First-principles data

tetragonal intermetallic TiAuIn2 [No. 123], uniaxial strain ε = -2.4% along [001] by PET-OMat-S (machine-learned potential) → strain energy per atom 2.938 meV/atom, applied uniaxial stress (σ > 0 for tension) -1.736 GPa
tetragonal intermetallic Y3Co2Ga [No. 123] by r2SCAN+SOC (remark: doubtful) → net magnetic moment μ 0.24 μ_B/atom
Ba3CuAg2O6 [C2/m] by MACE-MPA-0 (machine-learned potential) → Hill-averaged shear modulus G_H 43.36 GPa, VRH-averaged elastic modulus E 110.3 GPa, ω_max(Γ) of the simulation cell 414.1 1/cm, ΔH_mix relative to BaCuO2 (P4/mmm) and BaAgO2 (P4/mmm) -11.53 meV/atom, VRH Poisson's ratio 0.272, longitudinal sound velocity v_l (polycrystalline) 4.643 km s⁻¹
AuN2Te [P-1] by HSE06+D3(BJ) → Hill-averaged shear modulus G_H 4.90 GPa, VRH-averaged elastic modulus E 12.79 GPa, VRH Poisson's ratio 0.305